Calculated properties

| Formula | Symmetry | Case | Theory | Remark | Result | experiment |
|---|---|---|---|---|---|---|
| HfTa₅C₆ | P4/mmm | - | PBEsol | - | density of states within about 0.4 eV of the Fermi level 0.294 states/eV per atom | - |
| HgIn₂PbCl₄ | C2/m | - | r2SCAN | - | hole mass (harmonic mean over directions) 0.658 m_e | - |
| Cr | Im-3m | (311) surface, 5.5 Å film | HSE12s | doubtful: it includes the strain energy of another functional's geometry | surface energy 4.14 J/m² | Cr (Im-3m): mean surface energy 2.3 J/m² (solid at melting point) |
| SrLaAs₂O₈ | I-4 | neutral strontium self-interstitial, 24-atom cell, chemical potentials of the pure elements | PBEsol+D3(BJ) | doubtful: it includes the strain energy of another functional's geometry | defect formation energy -5.17 eV | - |
| HfTi₄C₂N₃(001) surface | C2/m | slab thickness = 14.5 Å | PET-OMAD-S (machine-learned potential) | - | surface energy 2.76 J/m² | - |
| TiVAl2 | P4/mmm | - | r2SCAN | - | lattice constant a 2.735 Å; lattice constant c 8.035 Å; density 4.222 g/cm³; mean distance to the nearest neighbour 2.732 Å; shortest distance between two atoms 2.731 Å | - |
| SrZrPI(11-20) surface | R3m | slab thickness = 4.0 Å | HSE06 | - | electron affinity 2.50 eV | - |
| Hf₂PdNi₃Al₂(11-20) surface | P3m1 | slab thickness = 4.1 Å | r2SCAN+rVV10 | - | work function 4.46 eV | - |
| ErPdAsP(100) surface | P4/nmm | slab thickness = 3.9 Å | EV93 | - | work function 3.68 eV | - |
| K₂Li₃I₅ | C2/m | magnesium atom occupying a lithium lattice site (4-fold site), 1 out of 9 | PBEsol | - | net spin moment of the cell 1 μB; largest spin moment on one atom 0.365 μB | - |
| CeTi₂O₆ | P-31m | - | LDA+U | - | calculated band gap 2.16 eV | CeTi2O6 (C2/m): band gap 2.7 eV |
| Si2CN4 | Aea2 | Ir substituting for Si, 12.5% Ir | r2SCAN | - | net spin moment of the cell 1 μB; largest spin moment on one atom 0.398 μB | - |
| TaNi₄Al₅ | P4/mmm | - | PBEsol | - | density of states within about 0.2 eV of the Fermi level 0.384 states/eV per atom | - |
| ThIn₂PbTe₄ | P2/m | bromine atom occupying a tellurium lattice site (next to 3 In, 2 Pb and 1 Th), 1 out of 16 | MACE-MPA-0 (machine-learned potential) | - | substitution energy -0.72 eV | - |
| Ba₄MgIn | P4/mmm | - | PET-MAD-S 1.6 (machine-learned potential) | - | shear modulus (Hill average) 8.98 GPa; Young's modulus (Hill average) 21.90 GPa; elastic constant C11 26.06 GPa; elastic constant C12 8.06 GPa; elastic constant C13 9.03 GPa; elastic constant C33 15.61 GPa | - |
| Sc₃Ni₂In₄ | P-6 | neutral nickel monovacancy (9-fold site), periodic cell with 27 atoms | PBEsol | - | density of states within about 0.4 eV of the Fermi level 0.499 states/eV per atom | - |